DFT results

Compound & Theory & Spin magnetic moment of Eu [μB] & observed \\
\hline
rocksalt europium(II) telluride & optB86b-vdW & 6.82 & ordered moment = 6.94 μB (NaCl type, for Eu, extrapolated to 0 K) \\